* AlGa2In3N6 [P3m1], under uniaxial strain of -0.5% in the [0001] direction: DFT (PBEsol) energy relative to the unstrained structure 0.317 meV atom⁻¹, applied uniaxial stress (σ > 0 for tension) -1.432 GPa
* Nb [Im-3m]: GFN1-xTB (tight binding) isotropic aggregate VP 4.272 km/s, transverse sound velocity vt of the polycrystalline aggregate 2.098 km/s, Debye temperature derived from elastic moduli 262.5 K [measured: longitudinal speed of sound 4.986 km/s (298 K, quasi-isotropic), transverse speed of sound 2.1 km/s (polycrystal, 293 K), Debye temperature 275 K (bcc, 298 K)]